Simulation summary

According to r²SCAN, Nb3WB4 (space group Cm) has a density of 9.461 g/cm³, a mean distance to the nearest neighbour of 2.127 Å, a lattice constant a of 6.517 Å, a lattice constant b of 6.292 Å, a lattice constant c of 4.627 Å and a β of the conventional cell of 110.6 °.